DFT results

compound & symmetry & method & result \\
\hline
Ba2SnO4 & Fddd & HSE & transverse elastic wave velocity in the polycrystal 2.042 km/s; θ$_{D}$ from the mean sound velocity 251.0 K \\
FeRh$_{3}$Al$_{2}$ & P4/mmm, tetragonal & optPBE-vdW & transverse elastic wave velocity in the polycrystal 3.199 km/s; θ$_{D}$ from the mean sound velocity 445.8 K \\
Mg$_{2}$CdZnSe$_{2}$S$_{2}$ & C2, monoclinic & GGA-PBEsol & transverse elastic wave velocity in the polycrystal 2.211 km/s; θ$_{D}$ from the mean sound velocity 257.3 K; hole conductivity effective mass (directional harmonic mean) 0.412 mₑ \\
Zn$_{2}$Hg$_{2}$SSe$_{2}$Te & Pmm2, orthorhombic & PET-OMAD-S (machine-learned potential) & transverse elastic wave velocity in the polycrystal 1.690 km/s; θ$_{D}$ from the mean sound velocity 191.2 K \\
ordered Cs$_{0.25}$Rb$_{0.75}$O & C2, monoclinic & MACE-MPA-0 (machine-learned potential) & transverse elastic wave velocity in the polycrystal 1.524 km/s; θ$_{D}$ from the mean sound velocity 174.6 K \\
HfZrCrMo$_{3}$ & R3m, rhombohedral & PET-OMat-S (machine-learned potential) & transverse elastic wave velocity in the polycrystal 2.447 km/s; θ$_{D}$ from the mean sound velocity 316.3 K \\
Lu$_{2}$Sc$_{2}$S$_{3}$O$_{4}$ & Amm2, orthorhombic & MACE-MPA-0+D3(BJ) (machine-learned potential) & transverse elastic wave velocity in the polycrystal 2.877 km/s; θ$_{D}$ from the mean sound velocity 389.8 K \\
Mg$_{3}$Zn$_{3}$S$_{2}$Se$_{4}$ & Cm, monoclinic & GGA-PBEsol & transverse elastic wave velocity in the polycrystal 2.313 km/s; θ$_{D}$ from the mean sound velocity 271.7 K \\
Sc2ZrTiCu8 & I4/mmm & GGA-PBEsol & transverse elastic wave velocity in the polycrystal 2.655 km/s; θ$_{D}$ from the mean sound velocity 365.8 K \\
CuAgHgSnS4 & I-4 & GGA-PBEsol & transverse elastic wave velocity in the polycrystal 1.847 km/s; θ$_{D}$ from the mean sound velocity 220.2 K \\
BaCaV2Ni2Sb4 & C222 & PET-OMat-S (machine-learned potential) & transverse elastic wave velocity in the polycrystal 1.707 km/s; θ$_{D}$ from the mean sound velocity 198.7 K \\
GaAl$_{2}$As$_{2}$Sb & I$\bar{4}$m2, tetragonal & GGA-PBEsol & transverse elastic wave velocity in the polycrystal 2.845 km/s; θ$_{D}$ from the mean sound velocity 322.5 K \\
Mg$_{4}$CdZnO$_{6}$ & P$\bar{3}$m1, trigonal & GGA-PBEsol & transverse elastic wave velocity in the polycrystal 4.167 km/s; θ$_{D}$ from the mean sound velocity 640.2 K \\
MnReAl$_{10}$ & Imm2, orthorhombic & PET-OMat-S (machine-learned potential) & transverse elastic wave velocity in the polycrystal 4.037 km/s; θ$_{D}$ from the mean sound velocity 542.1 K \\
Rb5ClI4 & Immm & GGA-PBEsol & transverse elastic wave velocity in the polycrystal 1.276 km/s; θ$_{D}$ from the mean sound velocity 118.4 K \\
Cs$_{6}$Br$_{5}$Cl & P$\bar{6}$2m, hexagonal & GGA-PBEsol & transverse elastic wave velocity in the polycrystal 1.190 km/s; θ$_{D}$ from the mean sound velocity 111.1 K \\